First-principles data

| Formula | Case | Method | Remark | Result |
|---|---|---|---|---|
| gaseous In(OSiH3) | name: (siloxo)indium | B2GP-PLYP-D3(BJ)//ωB97X-D3(BJ) | not checked against measurements | first vertical ionization energy 9.83 eV; adiabatic ionization energy 9.32 eV; EA_vert 0.17 eV; adiabatic electron affinity (AEA) 0.29 eV; VDE of the anion 0.43 eV |
| gaseous RuF(OH) | name: fluoro(hydroxo)ruthenium | PBE0-D3(BJ)//ωB97X-D3(BJ) | not checked against measurements | first vertical ionization energy 9.77 eV; EA_vert 1.48 eV; adiabatic electron affinity (AEA) 1.59 eV; VDE of the anion 1.72 eV |